DFT results

compound & space group & theory & remark & formation energy from the elements [eV per atom] \\
\hline
Pb3SnSe3Te & R3m & SCAN+rVV10 & doubtful: it includes the strain energy of another functional's geometry & -0.46 \\